Simulation summary

formula  symmetry  case  functional  wavenumber of the lowest-lying optical phonon at the Brillouin zone centre (negative if imaginary) [1/cm]
YGaO3  Pm-3m  -  MACE-MPA-0 (machine-learned potential)  -154.9
ordered Mg0.25Cd0.75S0.5Se0.5  R3m, rhombohedral  -  PET-OMat-S (machine-learned potential)  30.96
CuAu-ordered In0.5Ga0.5P  P-4m2, tetragonal  biaxial ε_∥ = -1.2%, (001) plane  GGA-PBEsol  76.35
TaW2Mo3  I4/mmm  -  PET-MAD-S 1.6 (machine-learned potential)  84.18
GeLaPd3  Imma, orthorhombic  -  PET-OMat-S (machine-learned potential)  34.73
As3BiLa4Mg4O2  Amm2, orthorhombic  -  GGA-PBEsol  69.28
fct iron platinum  -  -  MACE-MPA-0 (machine-learned potential)  146.1
Au2BiScSe4  Amm2, orthorhombic  -  PET-OMAD-S (machine-learned potential)  -39.85